Crystal & Space group & System & Method & Remark & Result \\
\hline
InZnSiN$_3$ & Cc & (001)-plane biaxial strain: +1.2% & r2SCAN meta-GGA & - & maximum first-shell bond length around indium 2.197 Å; relative change in the (001) interplanar spacing -0.790 % \\
InGaN$_2$ & Cm & +1.5% [100] uniaxial strain & DFT (PBE) & - & maximum first-shell bond length around indium 2.202 Å; mean strain normal to the load axis -0.397 % \\
Cu$_2$In$_2$S$_3$Se & C2 & -0.5% [010] uniaxial strain & DFT (PBEsol) & - & maximum first-shell bond length around indium 2.588 Å; mean strain normal to the load axis 0.202 % \\
In$_4$As$_3$Sb & Cm & -1.6% [100] uniaxial strain & DFT (PBEsol) & - & maximum first-shell bond length around indium 2.789 Å; mean strain normal to the load axis 0.417 % \\
In$_5$GaSb$_6$ & Pm & +2.4% [010] uniaxial strain & DFT (PBEsol) & - & maximum first-shell bond length around indium 2.852 Å; mean strain normal to the load axis -0.697 % \\
Sc$_2$InAlN$_4$ & Cmmm & -2% [100] uniaxial strain & DFT (PBE) & - & maximum first-shell bond length around indium 2.355 Å; mean strain normal to the load axis 0.438 % \\
InAl2N3 & Cmc21 & - & r2SCAN meta-GGA & - & maximum first-shell bond length around indium 2.156 Å \\
YSc4InN6 & Amm2 & - & r2SCAN meta-GGA & - & maximum first-shell bond length around indium 2.324 Å \\
InTl$_2$GaSe$_4$ & P2/m & (001)-plane biaxial strain: +1% & DFT (PBEsol) & - & maximum first-shell bond length around indium 2.771 Å; relative change in the (001) interplanar spacing -0.754 % \\
In$_6$P$_5$As & C222 & (001)-plane biaxial strain: -0.8% & DFT (PBE) & - & maximum first-shell bond length around indium 2.644 Å; relative change in the (001) interplanar spacing 0.844 % \\
InGaPAs & Pm & +1.5% biaxial strain in the (100) plane & DFT (PBEsol) & - & maximum first-shell bond length around indium 2.634 Å; relative change in the (100) interplanar spacing -0.817 % \\
In2GaAlO6 & Cm & -1% uniaxial strain along [010] & DFT (PBEsol) & - & maximum first-shell bond length around indium 2.313 Å; mean strain normal to the load axis 0.269 % \\
Cu$_2$InAlO$_4$ & C2/m & (001)-plane biaxial strain: +1% & DFT (PBEsol) & - & maximum first-shell bond length around indium 2.179 Å; relative change in the (001) interplanar spacing -0.863 % \\
CdHgIn$_2$Al$_2$O$_8$ & Pm & (001)-plane biaxial strain: -1.6% & DFT (PBE) & - & maximum first-shell bond length around indium 2.234 Å; relative change in the (001) interplanar spacing 1.339 % \\
AgIn & Pm & (001)-plane biaxial strain: -0.8% & r2SCAN meta-GGA & - & maximum first-shell bond length around indium 4.056 Å; relative change in the (001) interplanar spacing 1.099 % \\
Cu$_6$InBi & Pmm2 & - & DFT (PBE) & - & maximum first-shell bond length around indium 2.907 Å \\
CuIn5S4Se4 & Cmm2 & -1.5% uniaxial strain along [010] & r2SCAN meta-GGA & - & maximum first-shell bond length around indium 2.651 Å; mean strain normal to the load axis 0.366 % \\
InBAsSb & Pmm2 & P = 4.5 GPa & r2SCAN meta-GGA & - & maximum first-shell bond length around indium 2.846 Å; relative volume change -6.062 % \\
Al$_{2}$GaInO$_{6}$ & Cm, no. 8 & -3% [100] uniaxial strain & DFT (PBEsol) & - & maximum first-shell bond length around indium 2.182 Å; mean strain normal to the load axis 0.824 % \\
InGa$_3$PAs$_3$ & Pm & -0.75% [010] uniaxial strain & DFT (PBEsol) & - & maximum first-shell bond length around indium 2.583 Å; mean strain normal to the load axis 0.180 % \\
CuZnInSb$_2$ & Pmmm & P = 1.5 GPa & DFT (PBE) & - & maximum first-shell bond length around indium 3.110 Å; relative volume change -2.636 % \\
NiIn$_4$ & Ccce & - & DFT (PBE) & - & maximum first-shell bond length around indium 3.162 Å \\
InGaSe$_2$ & I222 & - & DFT (PBE) & - & maximum first-shell bond length around indium 3.451 Å \\
In$_5$Te$_3$S$_2$ & I4/mmm & -4.5% [100] uniaxial strain & DFT (PBEsol) & doubtful: the result may have an error that comes from the set-up or the analysis & maximum first-shell bond length around indium 3.014 Å \\
Cu$_3$Ni$_3$In$_2$Sb$_2$ & Pmm2 & - & DFT (PBEsol) & - & maximum first-shell bond length around indium 2.900 Å \\